Computed values

Calculations on the step in which adsorbed NH2 and adsorbed O react to give adsorbed NH and adsorbed OH on Al/Co-terminated CoAl(110) with harmonic transition-state theory on r2SCAN+rVV10//rev-vdW-DF2 (remark: the same calculation in rev-vdW-DF2 missed its lab check on barriers; a lower minimum lies just before the saddle; the slab's lower magnetic state isn't used) yield a common logarithm of the rate constant of the forward reaction in s⁻¹ per site, at 200 °C and unit coverages of 5.3, a common logarithm of the rate constant of the forward reaction in s⁻¹ per site, at 300 °C and unit coverages of 6.7 and a common logarithm of the rate constant of the forward reaction in s⁻¹ per site, at 400 °C and unit coverages of 7.6.

With optB88-vdW//r2SCAN+rVV10, we obtain for the reaction [C5H7O2]* + MoO2Cl2 → Cl* + [C5H7O2]MoO2Cl* at a full inhibitor layer of acetylacetone (enol) (bound by Hacac → C5H7O2* + ½ H2; 2.7 per nm²) on bare W(110) slab (surface cell area 1.48 nm²) (remark: not checked against measurements; an unconfirmed saddle; the top may be a constrained point on the way into the layer) an ETS − E(separated reactants) of 0.37 eV and a reaction barrier from the adsorbed state of 1.06 eV.